First-principles data

Within GGA-PBEsol, tetragonal Ru<sub>2</sub>Ge<sub>3</sub> (+3% biaxial strain in the (001) plane) is found to have an energy difference ΔE with respect to the unstrained lattice of 26.89 meV per atom and an average in-plane normal stress (+ tensile, − compressive) of 9.184 GPa.
CdZn<sub>2</sub>SeTe<sub>2</sub> (space group P2, #3) (-1.2% uniaxial strain along [010]) was studied in PET-OMAD-S (machine-learned potential), where its energy difference ΔE with respect to the unstrained lattice equals 0.553 meV per atom and its σ (uniaxial, tension positive) equals -0.596 GPa.